At the PBE0-D3(BJ)/SMD//B3LYP-D4 with 12 explicit outer waters level, the aqueous half-reaction [Cr(H2O)6]³⁺ + e⁻ ⇌ [Cr(H2O)6]²⁺ (remark: the method's mean absolute error on like measurements is 0.19 V) shows a standard reduction potential vs. SHE of -0.35 V.
According to ωB97M-V/SMD//B3LYP-D4 with no outer waters and a literature proton hydration energy, the aqueous half-reaction [SnF(H2O)5]³⁺ + 2 e⁻ ⇌ [SnF(H2O)3]⁺ + 2 H2O (remark: this method missed its lab check; the method's mean absolute error on like measurements is 0.49 V) has a standard reduction potential vs. SHE of 1.19 V.